crystal & space group & case & functional & remark & result & expt. \\
\hline
Sc2InN3 & C2/m & - & PW91 & - & calculated bandgap energy 1.20 eV & - \\
cubic perovskite SrTaO3 & - & - & optB88-vdW & - & calculated bandgap energy 0.00 eV & - \\
K2Hg3Ge2S8 & C2 & +3% uniaxial strain along [100], other dimensions held & DFT (PBEsol) & - & nearest-neighbor distance averaged over all atoms 2.392 angstrom; d_min(S–first shell) 2.180 angstrom; maximum distance from S to its first-shell neighbors 2.431 angstrom & - \\
W3TaSi8 (tungsten tantalum silicide) & #10 & - & DFT (r2SCAN) & - & volumetric mass density 9.683 g cm⁻³; nearest-neighbor distance averaged over all atoms 2.618 angstrom; lattice constant a 4.555 angstrom; lattice parameter b 4.561 angstrom; c lattice constant 7.901 angstrom; interaxial angle β in the conventional cell 90.13 degrees & - \\
Al6PAs2Sb3 & #6 & - & DFT (PBEsol) & - & minimum optical phonon frequency ω_min at the Γ point (imaginary modes negative) 47.88 cm-1 & - \\
BaHF (barium hydride fluoride) & #216 & - & SevenNet-l3i5 (machine-learned potential) & - & polycrystalline longitudinal sound velocity 3.956 km s⁻¹; shear sound speed (polycrystalline) 2.254 km s⁻¹; elastic Debye temperature θD 273.8 K & - \\
PdSe2 & Pa-3 & +1.5% biaxial strain in the (001) plane & r²SCAN+rVV10 & - & N(E) within ~0.4 eV of EF 0.555 states/eV per atom & - \\
WMo3Te8 (tungsten molybdenum telluride) & #6 & pressure: 2 GPa & DFT-LDA & - & calculated bandgap energy 0.00 eV & - \\
cubic lanthanum aluminate & - & (111) biaxial strain, ε = +2.4% & DFT (PBEsol) & doubtful & hole eff. mass (directional harmonic avg.) 0.907 m_0 & - \\
WReSTe3 & #156 & - & rev-vdW-DF2 & - & N(E) within ~0.2 eV of EF 0.549 states/eV per atom & - \\
rhombohedral antimony triiodide & - & +1% (0001) biaxial strain, out-of-plane dimension fixed & DFT (PBE) & - & calculated bandgap energy 2.00 eV & unstrained SbI3 (R-3): band gap 2.3 eV \\
Mn6ZnGeC2 & #123 & - & MACE-MPA-0 (machine-learned potential) & - & E_form -0.11 eV/atom & - \\
Sn3ZrV2C5 & P63/mmc & - & DFT (PBE) & - & magnetic moment 0.00 μ_B/atom & - \\
CdZn2P2 & P-42m & - & DFT (PBEsol) & - & mean atomic volume 19.4 Å^3/atom & - \\
Si4CSn3 & Pm & at 0.5 GPa & SevenNet-0 (machine-learned potential) & - & mean atomic volume 22.2 Å^3/atom & - \\
MgZnO2 (magnesium zinc oxide) & #156 & - & DFT (PBE) & - & lattice constant a 3.297 angstrom; c lattice constant 15.66 angstrom; volumetric mass density 4.112 g cm⁻³; nearest-neighbor distance averaged over all atoms 1.996 angstrom & - \\